Computed values

Q: What does HISS give for Cu-site Zn in tetragonal Pt3Cu2Al10 [I4/mmm] (1 in every 4 substituted)?
A: The DOS near EF (about ±0.4 eV) is 0.300 states/eV per atom.

Q: What does r2SCAN meta-GGA give for orthorhombic Sr2CaAu [Pnma]?
A: The DOS near EF (about ±0.4 eV) is 0.876 states/eV per atom.

Task: estimate the WC result for Ag-site Pt in monoclinic Ag4Zn [C2/m] (1 in every 24 substituted).
Answer: DOS near EF (about ±0.4 eV) 0.272 states/eV per atom

Task: estimate the r2SCAN meta-GGA result for trigonal K3HfTa2O9 [P-3m1].
Answer: DOS near EF (about ±0.4 eV) 0.400 states/eV per atom

Task: estimate the DFT (PBEsol) result for the (100) surface plane of tetragonal LaTiSb2 [P4/nmm] (slab thickness = 12.7 Å).
Answer: E_surf 1.2 J/m²

Task: estimate the HSE06 hybrid DFT result for BaSrAg2Te2F2 [P4mm].
Answer: computed largest gap near EF 2.294 eV and computed E_LUMO − E_HOMO 2.294 eV

Task: estimate the r2SCAN meta-GGA result for the (11-20) surface plane of hexagonal CoNi3 [P-6m2] (slab thickness = 3.7 Å) (remark: doubtful: it includes the strain energy of another functional's geometry).
Answer: E_surf 2.5 J/m²

Task: estimate the r2SCAN meta-GGA result for neutral Ar at an interstitial site in hexagonal Li3As [P6_3/mmc] (simulation box of 24 atoms).
Answer: computed largest gap near EF 0.842 eV and computed E_LUMO − E_HOMO 0.842 eV

Task: estimate the r2SCAN meta-GGA result for In4GeS3 [Pmmn].
Answer: formation enthalpy -0.4 eV atom⁻¹

Q: What does DFT-LDA give for Ge substituting for Al in WZnAl2 [I4/mmm] (1 in 18) (remark: doubtful: it includes the strain energy of another functional's geometry)?
A: The substitutional energy is 0.7 eV.

Task: estimate the DFT-LDA result for Ag-site Li in orthorhombic Ba2AgZn3 [Fmmm] (1 in every 4 substituted).
Answer: DOS near EF (about ±0.4 eV) 0.668 states/eV per atom

Q: What does SCAN give for orthorhombic Cu4InGaAl2S8 [Amm2] (remark: doubtful: it includes the strain energy of another functional's geometry)?
A: The formation enthalpy is -0.8 eV atom⁻¹.

Task: estimate the GLLB-SC result for monoclinic Mg2Cd2HgSeTe4 [C2].
Answer: computed band-gap energy 2.0 eV

Q: What does r²SCAN+SOC give for tetragonal LaRhPF [P4/nmm] (remark: doubtful: it includes the strain energy of another functional's geometry)?
A: The formation enthalpy is -2.4 eV atom⁻¹.

Task: estimate the r²SCAN+SOC result for the (100) surface plane of tetragonal Ti2Ga5 [P4/mbm] (slab thickness = 4.5 Å) (remark: doubtful: it includes the strain energy of another functional's geometry).
Answer: E_surf 1.7 J/m²

Q: What does r2SCAN meta-GGA give for the (010) surface of PbSn5Te6 [C2/m] (13.4 Å film)?
A: The conduction band minimum below the vacuum level is 4.0 eV.